La₅YTa₂O₁₄ [C2/m, no. 12] | WC (remark: doubtful: it includes the strain energy of another functional's geometry) | enthalpy of mixing ΔH_mix from the Cmcm end members La₃TaO₇ and Y₃TaO₇ 23.48 meV atom⁻¹